Computed values

Nb2Rh9Pd (P4/mmm); r2SCAN meta-GGA; unscreened Drude ħω_p: 5.07 eV; minimum unscreened plasma energy over polarizations: 4.19 eV; lowest plasmon energy: 9.47 eV; −Re(ε)/Im(ε) at a wavelength of 633 nm: 0.19; solar absorptance of an opaque sample: 29 %; luminous transmittance T_lum for a 10 nm thin film: 9 %
FrCl3 (Pnma); r2SCAN+rVV10; francium electric field gradient (V_zz): 7.94 ×10²¹ V/m²; Fr quadrupolar asymmetry parameter η_Q: 0.41
Ca2MgAu6 (P-3m1); r2SCAN meta-GGA; calcium electric field gradient (V_zz): 0.68 ×10²¹ V/m²; Ca quadrupolar asymmetry parameter η_Q: 0.00; Ca quadrupolar coupling constant C_Q (absolute value): 0.669 MHz; highest pure quadrupole resonance frequency of calcium: 0.143 MHz; magnesium electric field gradient (V_zz): -1.45 ×10²¹ V/m²; Mg quadrupolar asymmetry parameter η_Q: 0.00
monoclinic Bi1 I1 Na2 O6 (P21/c); r2SCAN meta-GGA; average volume per atom: 13.1 Å³ per atom
cubic Co3 N1 Ni1 (Pm-3m); r2SCAN meta-GGA; G: 107 GPa; modulus of elasticity in tension: 274 GPa; transverse contraction ratio: 0.28; calculated density: 8.17 g cm⁻³; inverse volume compressibility: 213 GPa; A_U: 0.54
tetragonal Co2 Na5 S5 (I4mm); r2SCAN meta-GGA; average partial charge on sodium by Bader partitioning: 0.85 e; average partial charge on cobalt by Bader partitioning: 0.87 e; average partial charge on sulfur by Bader partitioning: -1.20 e
cubic C1 Sc3 Zn3 (Fd-3m); r2SCAN meta-GGA; average volume per atom: 15.9 Å³ per atom
tetragonal Cu1 Ga2 Sr1 Zn1 (I-4m2); r2SCAN meta-GGA (remark: metallic, and in good metals electrons carry most of the heat); bulk modulus divided by modulus of rigidity: 2.19; P-wave velocity V_P: 4.14 km s⁻¹; shear wave velocity: 2.21 km s⁻¹; mean sound velocity v_m: 2.47 km s⁻¹; Debye temperature (Θ_D): 273 K; theoretical minimum κ_L: 0.66 W m-1 K-1
TiFeNi2 (P4/mmm); r2SCAN meta-GGA; volume dependence of the magnetic moment, ∂ln m/∂ln V: 1.16; inverse volume compressibility: 186 GPa
CaFeTaO5 (C2/c); r2SCAN+U; magnetic moment: 0.00 μ_B/atom
monoclinic Ag7 Ga5 (C2/m); r2SCAN meta-GGA; average volume per atom: 17.0 Å³ per atom
tetragonal C1 Ca1 Cu1 Mn1 (P4/nmm); r2SCAN meta-GGA; average volume per atom: 14.8 Å³ per atom
rhombohedral Al3 C1 (R-3m); r2SCAN meta-GGA; carbon electric field gradient (V_zz): 1.79 ×10²¹ V/m²; C quadrupolar asymmetry parameter η_Q: 0.00
Li3Pd2Sn (Fddd), 119Sn Mössbauer spectrum; r2SCAN meta-GGA; isomer shift (IS) at the Sn site relative to CaSnO3 or SnO2: 1.57 mm/s; quadrupolar splitting for Sn: -0.41 mm/s; tin electric field gradient (V_zz): 4.94 ×10²¹ V/m²; Sn quadrupolar asymmetry parameter η_Q: 0.15
monoclinic Ga2 Ru1 Y1 (P21/m); r2SCAN meta-GGA; electron occupation of the 4d subshell per yttrium atom: 2.0; mean energy of the filled yttrium 4d states measured from the Fermi level: -2.49 eV; electron occupation of the 4d subshell per ruthenium atom: 7.5; mean energy of the filled ruthenium 4d states measured from the Fermi level: -2.07 eV; electron occupation of the 4s subshell per gallium atom: 1.0; mean energy of the filled gallium 4s states measured from the Fermi level: -6.80 eV
Y4ZnSe3 (I4/mmm); r2SCAN meta-GGA; electron occupation of the 4d subshell per yttrium atom: 2.3; mean energy of the filled yttrium 4d states measured from the Fermi level: -2.64 eV; electron occupation of the 3d subshell per zinc atom: 9.9; mean energy of the filled zinc 3d states measured from the Fermi level: -6.97 eV; electron occupation of the 4p subshell per selenium atom: 4.6; mean energy of the filled selenium 4p states measured from the Fermi level: -4.68 eV
La3Mg3PtIn2 (P-62m); r2SCAN meta-GGA; electron occupation of the 5d subshell per lanthanum atom: 2.3; mean energy of the filled lanthanum 5d states measured from the Fermi level: -1.51 eV; electron occupation of the 4f subshell per lanthanum atom: 0.1; mean energy of the filled lanthanum 4f states measured from the Fermi level: -1.25 eV; electron occupation of the 5d subshell per platinum atom: 9.1; mean energy of the filled platinum 5d states measured from the Fermi level: -3.23 eV
monoclinic Co1 Hf1 Zn3 (P21/m); r2SCAN meta-GGA; electron occupation of the 5d subshell per hafnium atom: 3.5; mean energy of the filled hafnium 5d states measured from the Fermi level: -2.49 eV; electron occupation of the 3d subshell per cobalt atom: 8.1; mean energy of the filled cobalt 3d states measured from the Fermi level: -1.67 eV; electron occupation of the 3d subshell per zinc atom: 10; mean energy of the filled zinc 3d states measured from the Fermi level: -7.60 eV
orthorhombic Ir2 Sc5 Sn4 (Pbam); r2SCAN meta-GGA; calculated SOC-corrected band gap: 0.00 eV
monoclinic Au1 Cu2 Pt8 (C2/m); r2SCAN meta-GGA; density of states at the Fermi level with spin-orbit coupling: 0.92 per eV per atom
monoclinic As3 Au1 Hf1 La1 (P21/m); r2SCAN meta-GGA; interband ε_2 at 3 eV: 14; interband ε_2 at 5 eV: 9.2
hexagonal Ho1 Ni1 P1 (P63/mmc); r2SCAN meta-GGA; Ni–P nearest-neighbor distance: 2.23 Å; Ho–Ni nearest-neighbor distance: 2.90 Å; Ho–P nearest-neighbor distance: 2.92 Å
orthorhombic Ba3 Ga2 Sn2 (Immm); r2SCAN meta-GGA; density of states at the Fermi level with spin-orbit coupling: 0.32 per eV per atom
tetragonal Ga8 Ir1 Y2 (P4/mmm); r2SCAN meta-GGA; electron occupation of the 4p subshell per gallium atom: 1.9; mean energy of the filled gallium 4p states measured from the Fermi level: -3.59 eV